DFT results

[HSEsol] SrCu2Al3 (Cmcm), Si-for-Al substitution (7-fold site), 1/12 substitution: DOS near EF (about ±0.4 eV) = 0.170 states/eV per atom
[LDA] LaZrTe3 (C2/m): DOS near EF (about ±0.4 eV) = 0.525 states/eV per atom
[HISS] SrRh2SiAs (I4mm), neutral Si vacancy, 25-atom cell: DOS near EF (about ±0.4 eV) = 0.273 states/eV per atom
[r2SCAN] V13Cr3 (Amm2), neutral vanadium on the Cr site (next to 1 Cr and 7 V), 32 atoms/cell: DOS near EF (about ±0.4 eV) = 1.365 states/eV per atom
[HSE06] LaPd2Al3 (P6/mmm): DOS near EF (about ±0.4 eV) = 0.376 states/eV per atom
[HSE06] La4Pd4Zn3Sn (Pm): DOS near EF (about ±0.4 eV) = 0.417 states/eV per atom, ΔH_mix relative to LaPdZn (Pnma) and LaPdSn (Pnma) = 1.921 meV/atom
[r2SCAN] Ru4NiAl4Ge (Cm): DOS near EF (about ±0.4 eV) = 0.277 states/eV per atom, ΔH_mix relative to Ru4NiGe5 (C2/m) and Ru4NiAl5 (C2/m) = -61.58 meV/atom
[PBEsol] Ir3Rh (C2/m): DOS near EF (about ±0.4 eV) = 1.021 states/eV per atom